Simulation summary

Bi on the Sb site (Bi_Sb) in tetragonal Sb2TiV5 (space group P-4m2) (1 out of 8) was studied in r2SCAN, where its DOS within ~0.4 eV of E_F equals 0.993 states/eV per atom. Within r2SCAN, monoclinic Cu4Sc3Si4 (space group C2/m) is found to have a DOS within ~0.4 eV of E_F of 0.237 states/eV per atom. Within rMS-RPBEl, hexagonal Ca6PdSb2 (space group P-62m) is found to have a DOS within ~0.4 eV of E_F of 0.571 states/eV per atom. Within HSE06+D3(BJ), Sb on the Mo site (SbMo) (site 3 of 4) in triclinic Mo4Se10Ta (space group P1) (1 out of 8) is found to have a DOS within ~0.4 eV of E_F of 0.142 states/eV per atom.